When Rh<sub>2</sub>Sr (P6<sub>3</sub>/mmc, #194) is calculated with SCAN+rVV10, the density of states within about 0.4 eV of the Fermi level is 0.921 states/eV per atom.

We ran GAM on a substitutional zirconium impurity at the lanthanum site (ZrLa) in CoIr<sub>3</sub>La<sub>2</sub>Si<sub>4</sub> (P-4m2, #115) (1 out of 6) and found that its density of states within about 0.4 eV of the Fermi level is 0.503 states/eV per atom.

When SnInLa<sub>3</sub>CaGe<sub>4</sub> (Pm, #6) is calculated with MS2, the density of states within about 0.4 eV of the Fermi level is 0.431 states/eV per atom.

We ran BEEF-vdW on a neutral O vacancy (site 2 of 2) in TiBiAl2O6 (R3) (40-atom cell) and found that its density of states within about 0.4 eV of the Fermi level is 0.204 states/eV per atom, its spin polarisation near the Fermi level is 92.87 %, its net spin moment of the cell is 4 μB and its largest spin moment on one atom is 0.876 μB.